DFT results

According to PET-OMAD-S (machine-learned potential), Pb3Sn2SeTe4 in I4mm, #107 (uniaxially strained by +2.4% along [100]) has an energy relative to the unstrained cell of 1.830 meV/atom and a uniaxial stress, positive in tension of 0.786 GPa.

At the BEEF-vdW level, Ca3MgO4 in Cmmm, #65 (uniaxially strained by +1.6% along [001]) shows an energy relative to the unstrained cell of 1.672 meV/atom and a uniaxial stress, positive in tension of 2.695 GPa.

At the r2SCAN+SOC level, Mg2La2Pd in I4/mmm, #139 (+3% isotropic strain within the (001) plane) shows an energy relative to the unstrained cell of 9.254 meV/atom and a mean in-plane stress, positive in tension of 1.695 GPa.

According to rev-vdW-DF2, ordered LiIn0.5Ga0.5Se2 in I-4, #82 (+3% strain along the [001] axis, no transverse cell relaxation) has an energy relative to the unstrained cell of 3.375 meV/atom and a uniaxial stress, positive in tension of 1.455 GPa.